Computed values

formula	method	reactant Ga-N distance to the leaving group [Å]	total Mayer-Wiberg bond order to the leaving ligand	relaxed force constant of the bond that breaks [N/m]	net charge on the dissociating ligand in the undissociated reactant from Bader analysis [e]	electronic bond dissociation energy without fragment relaxation [kJ/mol]
gas-phase reaction GaCl(NH2)2 → GaCl(NH2) + NH2	PBE0-D3(BJ)	1.798	0.98	318	-0.53	377
gas-phase reaction GaH2(NH2) → GaH2 + NH2	PBE0-D3(BJ)	1.804	1.12	385	-0.55	406